## MoN (molybdenum nitride) (Pnma, no. 62), bound F–vacancy pair, with the vacancy on the N site,, 6 Mo and 2 N around the fluorine atom
PBEsol on rescaled r2SCAN geometries results
remark: not checked against measurements
binding energy of interstitial fluorine to the vacancy excluding ZPE (positive for attraction): 3.78 eV
vacancy trap binding energy for the fluorine interstitial (attraction positive, r2SCAN ZPVE included): 3.82 eV

## TiC (titanium carbide) (Fm-3m, no. 225), bound F–vacancy pair, with the vacancy on the C site,, F adjacent to 6 Ti
r2SCAN+rVV10 on rescaled r2SCAN geometries results
remark: not checked against measurements
binding energy of interstitial fluorine to the vacancy excluding ZPE (positive for attraction): 3.86 eV
vacancy trap binding energy for the fluorine interstitial (attraction positive, r2SCAN ZPVE included): 3.86 eV

## TaB2 (P6/mmm), F trapped at a vacancy of B, F next to 1 B
r2SCAN+rVV10 on rescaled r2SCAN geometries results
remark: not checked against measurements; the real crystal is probably full of vacancies, unlike this ideal one
binding energy of interstitial fluorine to the vacancy excluding ZPE (positive for attraction): 1.83 eV
vacancy trap binding energy for the fluorine interstitial (attraction positive, r2SCAN ZPVE included): 1.83 eV